At the HSE06 level, Mn<sub>2</sub>Pb<sub>2</sub>S<sub>3</sub>Te [Pm, monoclinic] (remark: not the ground state) shows a lowest zone-centre optic mode frequency (negative when imaginary) of 29.77 cm-1. At the HSEsol level, CdPd<sub>5</sub> [P2/m, monoclinic] shows a density of states within about 0.4 eV of the Fermi energy of 0.633 states/eV per atom.